Calculated properties

Crystal  System  Method  Remark  Result
AlAs (aluminum arsenide)  H$_\text{i}$-Te$_\text{As}$ complex, charge 0, atom: Te with 4 Al at 2.66 to 3.13 Å, part of the defect  r2SCAN ΔSCF  such values missed their lab check, which had only other elements; one k-point can split like atoms by about 0.3 eV  Te 3d core-level shift with respect to Te_As in the +1 charge state -0.72 eV; initial-state Te 3d binding-energy shift with respect to the Te_As defect with charge +1 -0.72 eV; final-state contribution to the Te 3d core-level shift relative to Te on the As site in charge state +1 0.00 eV
CdTe (cadmium telluride)  Hg$_\text{Cd}$ center, charge 0, atom: Te with 3 Cd at 2.84 Å and 1 Hg at 2.85 Å, 2.8 Å from the defect  r2SCAN ΔSCF  such values missed their lab check, which had only other elements  Te 3d core-level shift (CLS) referenced to the ideal bulk crystal 0.00 eV; initial-state component of the tellurium 3d XPS chemical shift, referenced to the defect-free host 0.09 eV; final-state term of the Te 3d CLS (referenced to the defect-free bulk) -0.09 eV